Calculated properties

| Formula | Space group | System | Theory | Remark | Result | measured |
|---|---|---|---|---|---|---|
| Ga2Zn2MgSr | P-3m1 | - | HSE | - | DOS within ~0.2 eV of E_F 0.314 states/eV per atom | - |
| Cd3Mg2Se3S2 | Cm | - | PET-OMat-S (machine-learned potential) | - | ΔH_f -0.90 eV/atom | - |
| InCu4Sc | F-43m | - | PET-OMAD-S (machine-learned potential) | - | aggregate compressional wave velocity V_P 4.973 km/s; speed of sound (shear waves, polycrystal) 2.728 km/s; θ_D^el 374.4 K | - |
| CsRbI2 | P-6m2 | - | PET-MAD-S 1.6 (machine-learned potential) | - | volume per atom 54.3 Å^3/atom | - |
| WNbC2 | Pmm2 | - | DFT-LDA | - | volume per atom 10.7 Å^3/atom | - |
| Rb3Ag2AuCl6 | C2/m | on the lattice of K3Ag2AuCl6 | BEEF-vdW | doubtful: it relaxed to a cell whose proportions differ from the given one's by over 8% | calculated bandgap energy 3.50 eV | - |
| AuNiSr2N | P4/mmm | - | PBEsol+DMFT | - | largest screened d-shell local moment in the paramagnetic phase 0.020 μB; largest equal-time local magnetic moment of any d shell 0.711 μB; quasiparticle mass renormalization 1.040 | - |
| In4NP3 | R3m | (0001) in-plane biaxial strain of +3% | HSE | doubtful: the average over energy may be far from the value at the Fermi level itself, and can even change the other way | DOS within ~0.2 eV of E_F 0.030 states/eV per atom | - |
| AlCo2Si | P4/mmm | - | DFT-LDA | - | DOS within ~0.4 eV of E_F 0.595 states/eV per atom; electron spin polarization in an energy window around E_F 2.76 %; largest single-site spin moment (m_max) 0.474 μB | - |
| AgAlSe2 | P-4m2 | - | r²SCAN | - | crystallographic density D_x 4.943 g/cm3; average distance from each atom to its closest neighbor 2.473 angstrom; cell length a 3.940 angstrom; unit-cell parameter c 6.335 angstrom; d_min(Ag–any atom) 2.650 angstrom | AgAlSe2 (chalcopyrite, I-42d): density = 5.07 g/cm³ (X-ray) |
| Al3In2As3Sb2 | R3m | - | PET-OMat-S (machine-learned potential) | - | volume per atom 28.4 Å^3/atom | - |
| TiLi2O3 | Imm2 | - | r²SCAN | - | cell length a 2.912 angstrom; cell parameter along the b axis 8.871 angstrom; unit-cell parameter c 3.986 angstrom; crystallographic density D_x 3.539 g/cm3; average distance from each atom to its closest neighbor 1.939 angstrom | TiLi2O3 (C2/c): density = 3.42 g/cm³ |
| Ba2Cd2Au4ZnAg | C222 | - | r2SCAN+SOC | - | ΔH_f -0.53 eV/atom | - |
| Ti2Hf3SSe9 | P3m1 | - | vdW-DF2 | - | ΔH_f -1.29 eV/atom | - |
| Zr2NaAsTe2 | R-3m | - | HISS | - | wavenumber of the lowest-lying optical phonon at the Brillouin zone centre (negative if imaginary) 78.34 cm⁻¹ | - |
| In2Mg3Se6 | R3 | - | PBEsol+D3 | - | calculated bandgap energy 0.83 eV | - |
| RbSnGaF6 | P1 | - | RS-DDH | - | calculated minimum direct band gap 7.855 eV | - |
| CaBiS2Br | C2/m | - | r²SCAN | - | volume per atom 27.6 Å^3/atom | - |
| ZnGeO3 | Amm2 | +2.4% [010] uniaxial strain | DFT-LDA | - | direction-averaged optical dielectric constant 3.415; orientationally averaged refractive index in the long-wavelength limit 1.848 | - |
| ZnPt3CaSr | R3m | - | revTPSS | - | DOS within ~0.4 eV of E_F 0.351 states/eV per atom | - |
| InTi2YC | P4/mmm | - | SOGGA | - | wavenumber of the lowest-lying optical phonon at the Brillouin zone centre (negative if imaginary) 87.74 cm⁻¹ | - |
| IrTlTe2 | P-3m1 | constrained to the KIrTe2 lattice | rSCAN | - | DOS within ~0.2 eV of E_F 0.200 states/eV per atom; Fermi velocity averaged over the Fermi surface 4.085 10⁵ m/s | - |
| PdFe4Zr | F-43m | - | r2SCAN+rVV10 | - | ΔH_f -0.17 eV/atom | - |
| PdScAs | F-43m | - | r²SCAN | - | cell length a 6.096 angstrom; crystallographic density D_x 6.637 g/cm3; average distance from each atom to its closest neighbor 2.639 angstrom | - |
| Al4Pt2RhRu | P4mm | - | r²SCAN | - | DOS within ~0.2 eV of E_F 0.272 states/eV per atom | - |
| Ra2SeF2 | I4/mmm | - | HSE | - | Γ-point frequency of the computational cell's topmost phonon branch 280.3 cm⁻¹ | - |
| In4BSb5 | Imm2 | (001) in-plane biaxial strain of +0.5% | GGA-PBEsol | without LO-TO splitting | highest optical phonon frequency at Γ 523 cm⁻¹ | - |
| Zn3Co6Si2Ge | Cmmm | (001) in-plane biaxial strain of +2% | HSE12 | - | calculated bandgap energy 0.00 eV | - |
| Zn2Hg2MgS5 | I-4m2 | - | GGA-PBEsol | doubtful | direction-averaged optical dielectric constant 7.310; orientationally averaged refractive index in the long-wavelength limit 2.704 | - |
| Ru3Ta | I4/mmm | - | rev-vdW-DF2 | - | DOS within ~0.2 eV of E_F 1.026 states/eV per atom; Fermi velocity averaged over the Fermi surface 4.518 10⁵ m/s | - |
| AlCuNiHf | Imm2 | - | r2SCAN+rVV10 | - | volume per atom 14.0 Å^3/atom | - |
| ZnAgSc2 | Cmcm | - | AM05 | - | DOS within ~0.2 eV of E_F 0.847 states/eV per atom | - |